Calculated properties

In-Ga-Zn oxide (amorphous, 3:1:2 metal atomic ratio), O atom (bonded to 1 In, 1 Ga and 1 Zn; 2.86 Å from the defect) at an O vacancy holding two H (charge 0; as two H on metals; the missing O was bonded to 1 In and 2 Zn; nearest metals Zn at 2.0 Å, In at 2.0 Å, Zn at 2.3 Å, In at 3.2 Å and Ga at 3.5 Å) by r2SCAN meta-GGA (remark: not checked against measurements; a learned potential made the glass; with the core hole its sign may differ) -> O 1s binding energy shift without final-state effects, relative to the O average in the defect-free film -0.08 eV, initial-state O 1s core-level shift (CLS) from the same atom's binding energy in the pristine structure -0.01 eV
AlN (wurtzite), Zn content 8.33% and Hf content 8.33% of cation sites, (0001) film, in-plane biaxial strain +2%, a single quasi-random Al40Zn4Hf4N48 configuration by r²SCAN+rVV10 -> mean Bader charge on Hf atoms 2.35 e
polar orthorhombic (Pca21) HfO2 with Y on 12.5% of the cation sites and Mo on 6.25% of the cation sites, no applied stress, one SQS realization with cell contents Hf26Y4Mo2O64 by r2SCAN meta-GGA -> mean static dielectric constant at fixed strain 23.7, ε_aa(0) at fixed strain, a being the long axis 19.4, clamped static relative permittivity along b 26.5, ε_33^S (static, polar axis c) 25.2
amorphous ternary oxide containing gallium and zinc in a mole ratio of 2 to 1, O atom (bonded to 2 Ga and 1 Zn; to 2 Ga and 2 Zn without the defect; 2.86 Å from the defect) at an O vacancy (charge +2; the missing O was bonded to 2 Ga and 1 Zn; nearest metals Ga at 2.0 Å, Ga at 2.3 Å, Zn at 2.5 Å, Ga at 3.1 Å and Ga at 3.4 Å) by r2SCAN meta-GGA (remark: not checked against measurements; a learned potential made the glass; includes a lasting rearrangement of the glass; without the cell's charged background, about 0.2 eV higher per unit of positive charge; with the core hole its sign may differ) -> O 1s binding energy shift without final-state effects, relative to the O average in the defect-free film -0.22 eV, initial-state O 1s core-level shift (CLS) from the same atom's binding energy in the pristine structure 0.21 eV